## CrFeNa2S4 [P2/m]
r2SCAN meta-GGA results
density: 3.24 g cm⁻³
E_coh: 3.81 eV per atom

## Eu2SiSe4 [I-42d]
r²SCAN+rVV10 results
density: 4.91 g cm⁻³
energy relative to competing phases: 86 meV atom⁻¹
E_coh: 4.40 eV per atom

## UCs2O4 [I4/mmm]
r²SCAN+U results
density: 6.48 g cm⁻³
energy relative to competing phases: -106 meV atom⁻¹
observed: density 6.57 g/cm³ (ceramic, 298 K, theoretical density from X-ray lattice parameters, hot-pressed sample, powder XRD)

## CuFrF3 [C2/c]
r2SCAN meta-GGA results
formation energy from the elements: -2.30 eV per atom

## MoMgO4 [F-43m]
r²SCAN+U results
formation energy from the elements: -2.33 eV per atom
observed: MoMgO4 (C2/m): formation enthalpy -329.9 kcal/mol (298 K)

## FeHgO2 [P2_1/c]
r²SCAN+U results
density: 7.56 g cm⁻³
energy relative to competing phases: 56 meV atom⁻¹

## Zn2Ir11W7 [Pmm2]
DFT (PBE) results
energy relative to competing phases: 40 meV atom⁻¹

## AlBaBO4 [P2_1/c]
r2SCAN meta-GGA results
atomic volume: 12.7 Å3/atom

## MnTcO3 [R3c], j: 0.3, double counting: following, kelvin: 600
PBEsol+DMFT at 600 K with J = 0.3 eV, paramagnetic results
band gap of the paramagnetic state from DMFT: 0.4 eV
maximum persistent local magnetic moment along one axis in the paramagnetic state (DMFT): 4.7 μB
maximum DMFT instantaneous local moment √⟨m_z²⟩: 4.77 μB

## Ta7ZrSeS [P4/nmm]
DFT (PBE) results
atomic volume: 19.0 Å3/atom

## HgMoO4 [C2/c]
r²SCANh results
calculated lowest direct bandgap: 3.66 eV
density: 7.29 g cm⁻³
energy relative to competing phases: -72 meV atom⁻¹

## RhYP [P6_3/mmc]
r2SCAN meta-GGA results
density: 6.65 g cm⁻³
Fermi-level density of states: 0.58 per eV per atom